| formula | space group | method | one-dimensional rms displacement of Rb atoms at 0 K [Å] | one-dimensional rms displacement of Sn atoms at 0 K [Å] | one-dimensional rms displacement of I atoms at 0 K [Å] | one-dimensional rms displacement of O atoms at 0 K [Å] |
|---|---|---|---|---|---|---|
| Rb2Sn(IO3)6 | R-3 | DFT-r2SCAN | 0.051 | 0.034 | 0.037 | 0.067 |